| Compound | Case | Functional | Work function after adsorption [eV] |
|---|---|---|---|
| bare Cu(100) | intact adsorbed hexafluoroacetylacetone (enol), coverage 0.99 per nm² | r2SCAN on r2SCAN+rVV10 geometries | 5.03 |